Relaxed structures from a DFT study of an ordered monolayer of the alcohol C12H26O (R-OH → RO* + H*, R = dodecyl, H* on a surface anion) on bare anatase TiO2(101)

They can include metastable forms, forms that only their symmetry keeps from distorting, and reference structures, such as a clean host or a free molecule. Many lattices were held, and may come from another functional. Learned potentials proposed many of the starting structures, and made any amorphous part.

A slab (24 C, 52 H, 50 O and 24 Ti atoms), relaxed in rev-vdW-DF2 with the first 18 atoms held:
150
Lattice="-9.4376 5.1237 0 -1.8875 -5.1237 0 0 0 48" pbc="T T F"
O -1.889 -3.598 1
O -7.552 1.525 1
O -3.777 1.525 1
O -7.552 -1.496 1.66
O -3.777 -1.496 1.66
O -9.44 3.627 1.66
Ti -5.664 -2.004 1.878
Ti -1.889 -2.004 1.878
Ti -7.551 3.12 1.878
Ti -1.89 -4.779 2.408
O -9.439 -0.04 2.402
O -5.664 -0.04 2.402
O -1.889 -0.04 2.402
Ti -7.552 0.345 2.408
Ti -3.777 0.345 2.408
O -5.664 -2.953 3.378
O -1.889 -2.953 3.378
O -7.552 2.171 3.378
O -7.551 -0.093 4.476
O -3.777 -0.092 4.476
O -9.436 5.034 4.468
Ti -1.887 -3.463 5.338
Ti -7.549 1.649 5.339
Ti -3.779 1.649 5.331
O -3.778 -3.059 5.394
O -9.437 2.067 5.391
O -5.664 2.062 5.397
O -5.665 -1.561 5.974
O -1.889 -1.561 5.978
O -7.549 3.562 5.982
Ti -9.436 3.949 6.032
Ti -7.552 -1.181 6.053
Ti -3.781 -1.189 6.054
O -1.89 -4.505 6.883
O -7.55 0.611 6.892
O -3.777 0.616 6.892
O -7.539 -1.607 8.037
O -3.787 -1.607 8.023
O -9.435 3.533 8.01
Ti -3.782 0.192 8.84
Ti -1.883 -4.921 8.86
Ti -7.549 0.181 8.866
O -9.434 0.585 8.918
O -5.663 0.584 8.934
O -1.891 0.582 8.927
O -1.885 -3.043 9.498
O -7.551 2.076 9.51
O -5.665 -3.061 9.565
Ti -3.778 -2.666 9.609
Ti -9.431 2.488 9.557
Ti -5.667 2.472 9.62
O -7.561 -0.876 10.439
O -3.783 -0.877 10.412
O -9.427 4.252 10.42
O -9.444 2.019 11.518
O -3.702 -3.101 11.57
O -5.723 2.004 11.583
Ti -3.755 -1.227 12.381
O -5.677 -0.874 12.441
O -1.874 -0.849 12.448
Ti -7.549 -1.292 12.472
O -9.444 -0.873 12.469
Ti -9.452 3.868 12.47
Ti -9.433 1.077 13.029
O -3.771 0.622 13.136
Ti -3.775 -3.997 13.183
Ti -5.676 1.058 13.159
O -1.874 -4.547 13.321
O -7.573 0.553 13.319
O -3.842 -2.304 13.935
O -9.435 2.693 13.92
O -5.647 2.711 13.969
H -5.136 -1.038 14.866
O -5.362 -0.132 15.206
O -2.127 0.296 15.198
H -3.034 0.026 15.46
H -2.059 -4.901 15.713
H -7.396 -0.065 15.656
H -1.197 -2.081 15.852
H -6.541 -2.376 16.098
C -6.444 -0.241 16.183
C -1.132 0.027 16.212
C -1.184 -1.402 16.72
C -6.467 -1.593 16.875
H -6.278 0.584 16.898
H -3.136 -4.366 17.033
H -8.488 3.571 17.01
H -4.344 -1.818 17.246
H -2.118 -1.565 17.292
H -7.415 -1.65 17.444
H -9.371 1.273 17.368
C -9.41 3.426 17.607
H -3.504 1.094 17.691
C -5.294 -1.872 17.811
C -9.413 2.015 18.191
H -9.364 4.16 18.436
C -3.511 1.877 18.475
H -5.24 -1.087 18.591
H -7.297 1.916 18.638
H -10.374 1.836 18.714
H -3.304 -3.357 19.012
H -8.26 -0.388 19.03
H -4.495 1.785 18.977
C -8.261 1.774 19.166
H -2.398 -0.551 19.258
C -4.29 -3.522 19.491
C -8.289 0.392 19.815
H -8.288 2.549 19.957
C -2.444 0.191 20.078
H -4.35 -2.779 20.309
H -9.257 0.255 20.337
H -6.177 0.312 20.289
H -7.119 -1.994 20.647
H -3.422 0.029 20.575
H -0.342 0.091 20.575
H -1.271 -2.234 20.834
C -7.147 0.163 20.805
C -1.317 -0.081 21.073
C -7.173 -1.225 21.442
H -7.189 0.936 21.597
C -1.342 -1.494 21.656
H -8.151 -1.378 21.941
H -1.367 0.657 21.897
H -5.072 -1.292 21.955
H -2.323 -1.674 22.138
H -8.683 3.536 22.178
H -4.149 1.51 22.251
C -6.05 -1.459 22.451
H -9.667 1.218 22.477
C -9.664 3.376 22.669
C -4.187 2.264 23.062
H -6.112 -0.702 23.257
C -9.696 1.977 23.284
H -3.969 -2.949 23.542
H -9.724 4.132 23.476
H -5.157 2.105 23.574
H -7.587 1.866 23.736
H -1.225 -3.297 23.805
H -3.023 -0.169 23.824
C -4.938 -3.123 24.049
H -8.555 -0.457 24.1
C -8.549 1.719 24.263
C -3.082 0.586 24.626
H -4.987 -2.382 24.869
C -8.588 0.321 24.879
H -8.575 2.482 25.063
H -4.02 0.406 25.178
H -2.245 0.407 25.32
H -9.515 0.17 25.457
H -7.738 0.153 25.559
